First-principles data

Q: What does PBEsol give for the titanium cobalt germanide TiCo4Ge3 in I4/mmm?
A: The frequency of the lowest Γ-point optical mode (negative values denote imaginary frequencies) is 109.8 1/cm.

Task: estimate the SevenNet-l3i5 (machine-learned potential) result for the Ni-Rh-Al compound NiRhAl2 in P3m1.
Answer: frequency of the lowest Γ-point optical mode (negative values denote imaginary frequencies) 85.91 1/cm

Q: What does Stillinger-Weber (force field) give for ordered Cd0.25Zn0.75Se in R3m (under biaxial strain of -1.2% in the (11-20) plane)?
A: The frequency of the lowest Γ-point optical mode (negative values denote imaginary frequencies) is 47.63 1/cm.

Task: estimate the PBEsol result for TlInS2-II.
Answer: frequency of the lowest Γ-point optical mode (negative values denote imaginary frequencies) 46.79 1/cm, isotropic average of the lattice thermal conductivity tensor at 300 K 1.260 W/m-K, lattice thermal conductivity κ_⊥ (normal to c) at 300 K 1.362 W/m-K, lattice thermal conductivity in the c direction at 300 K 1.054 W/m-K and Tr(κ_L)/3 at 300 K with zero isotopic mass variance 1.261 W/m-K

Q: What does LDA give for NSe2 in Im-3?
A: The frequency of the lowest Γ-point optical mode (negative values denote imaginary frequencies) is -59.52 1/cm.

Q: What does HSE06 give for MgSiO3 post-perovskite in Cmcm (+1.12% [010]/[100] shear strain)?
A: The frequency of the lowest Γ-point optical mode (negative values denote imaginary frequencies) is 200.4 1/cm.

Task: estimate the PBEsol result for the Y-Sc-Pt-Pd compound Y2ScPt6Pd3 in C2/m.
Answer: frequency of the lowest Γ-point optical mode (negative values denote imaginary frequencies) 76.89 1/cm

Q: What does MACE-MPA-0 (machine-learned potential) give for Na2Li2SnO4 in C2/m?
A: The frequency of the lowest Γ-point optical mode (negative values denote imaginary frequencies) is 134.4 1/cm.

Task: estimate the PBEsol result for cubic SnO2 in Pa-3 (+2.25% [110]/[001] shear strain).
Answer: frequency of the lowest Γ-point optical mode (negative values denote imaginary frequencies) 88.59 1/cm

Measurements on unstrained AlN (2H, P63mc) find a thermal conductivity of 2.85 W/(cm K). Measurements on unstrained AlN (wurtzite, P63mc) find a thermal conductivity of 2.85 W/(cm K) (300 K, highest measured value) and a thermal conductivity of 2.5 W/(cm K) (single crystal, 300 K).
Q: What does r2SCAN give for AlN in F-43m (+1.5% biaxial strain in the (001) plane)?
A: The frequency of the lowest Γ-point optical mode (negative values denote imaginary frequencies) is 645.9 1/cm, the isotropic average of the lattice thermal conductivity tensor at 300 K is 288.6 W/m-K, the lattice thermal conductivity κ_⊥ (normal to c) at 300 K is 290.5 W/m-K, the lattice thermal conductivity in the c direction at 300 K is 284.9 W/m-K and the Tr(κ_L)/3 at 300 K with zero isotopic mass variance is 289.1 W/m-K.

Q: What does r2SCAN give for the magnesium scandium germanide MgScGe2 in P4/mmm?
A: The frequency of the lowest Γ-point optical mode (negative values denote imaginary frequencies) is 116.0 1/cm.

Task: estimate the PBEsol result for K2TlBiI4Br2 in P1.
Answer: frequency of the lowest Γ-point optical mode (negative values denote imaginary frequencies) 25.71 1/cm, orientationally averaged electronic relative permittivity ε_r,∞ 4.802 and long-wavelength index of refraction (isotropic average) 2.191

Q: What does PBEsol give for the titanium iron cobalt silicide TiFeCoSi in F-43m (under biaxial strain of +0.75% in the (001) plane)?
A: The frequency of the lowest Γ-point optical mode (negative values denote imaginary frequencies) is 236.5 1/cm.

Q: What does PBEsol give for Ti3ZrC2As2 in P3m1?
A: The frequency of the lowest Γ-point optical mode (negative values denote imaginary frequencies) is 116.8 1/cm, the ρ_ph(300 K) in the ab plane is 42.92 μΩ-cm, the c-axis electron-phonon resistivity at 300 K is 31.52 μΩ-cm, the electron-phonon coupling constant λ is 0.600 and the electronic MFP λ_e (T = 300 K) is 3.611 nm.

Task: estimate the EAM (force field) result for the Pd-Au-Cu compound PdAuCu in I4mm (remark: doubtful: it relaxed to a cell whose proportions differ from the given one's by over 8%).
Answer: frequency of the lowest Γ-point optical mode (negative values denote imaginary frequencies) 98.16 1/cm

Q: What does SevenNet-l3i5 (machine-learned potential) give for Sr2SiS4 in P21/m?
A: The frequency of the lowest Γ-point optical mode (negative values denote imaginary frequencies) is -39.80 1/cm.

Task: estimate the r2SCAN result for the iron silicide FeSi2 in Fm-3m (under biaxial strain of -1% in the (111) plane).
Answer: frequency of the lowest Γ-point optical mode (negative values denote imaginary frequencies) 305.7 1/cm

Task: estimate the SOGGA result for the calcium nitride Ca3N2 in P-3m1 (under biaxial strain of -2.4% in the (10-10) plane).
Answer: frequency of the lowest Γ-point optical mode (negative values denote imaginary frequencies) 117.1 1/cm

Q: What does MACE-MPA-0 (machine-learned potential) give for the yttrium ruthenium phosphide YRu2P2 in I4/mmm?
A: The frequency of the lowest Γ-point optical mode (negative values denote imaginary frequencies) is 110.8 1/cm.

Task: estimate the HSE06 result for KRb3Sr4Bi4 in I4mm (+2.4% biaxial strain in the (001) plane).
Answer: frequency of the lowest Γ-point optical mode (negative values denote imaginary frequencies) 15.86 1/cm

Task: estimate the PET-OMat-S (machine-learned potential) result for fluorite-type LuH2 (+4.5% [001]/[110] shear strain).
Answer: frequency of the lowest Γ-point optical mode (negative values denote imaginary frequencies) 931.9 1/cm

Task: estimate the r2SCAN result for TlSbF4 in C2 (under biaxial strain of -1% in the (001) plane).
Answer: frequency of the lowest Γ-point optical mode (negative values denote imaginary frequencies) 43.82 1/cm

Q: What does PET-OMAD-S+D3(BJ) (machine-learned potential) give for Ga3AlPAs3 in Amm2 (ε_biax = +1.5% in the (001) plane, all other strains zero)?
A: The frequency of the lowest Γ-point optical mode (negative values denote imaginary frequencies) is 54.02 1/cm.

Q: What does HSE06 give for the platinum germanide PtGe2 in Pnnm?
A: The frequency of the lowest Γ-point optical mode (negative values denote imaginary frequencies) is 74.97 1/cm.

Q: What does PET-OMAD-S (machine-learned potential) give for the lithium calcium antimonide Li4CaSb2 in R-3m?
A: The frequency of the lowest Γ-point optical mode (negative values denote imaginary frequencies) is 67.77 1/cm.

Q: What does PBEsol give for LiHSe in Cc (-1.6% uniaxial strain along [001])?
A: The frequency of the lowest Γ-point optical mode (negative values denote imaginary frequencies) is 75.08 1/cm.

Task: estimate the PET-OMAD-S (machine-learned potential) result for ScTiCu4GaAl in P4/mmm.
Answer: frequency of the lowest Γ-point optical mode (negative values denote imaginary frequencies) 43.35 1/cm

Task: estimate the r2SCAN result for Mg2Sn2P3As in C2.
Answer: frequency of the lowest Γ-point optical mode (negative values denote imaginary frequencies) 83.14 1/cm

Q: What does PET-OMAD-S (machine-learned potential) give for PbCdSTe in R3m?
A: The frequency of the lowest Γ-point optical mode (negative values denote imaginary frequencies) is 36.61 1/cm.

Task: estimate the Stillinger-Weber (force field) result for wurtzite CdTe (P = 8 GPa).
Answer: frequency of the lowest Γ-point optical mode (negative values denote imaginary frequencies) 43.35 1/cm

Task: estimate the r²SCAN+D3(BJ) result for GeSnS2Se2 in Cm.
Answer: frequency of the lowest Γ-point optical mode (negative values denote imaginary frequencies) 79.50 1/cm

Task: estimate the HSE06 result for the thallium bismuth telluride TlBiTe2 in R3m.
Answer: frequency of the lowest Γ-point optical mode (negative values denote imaginary frequencies) 36.36 1/cm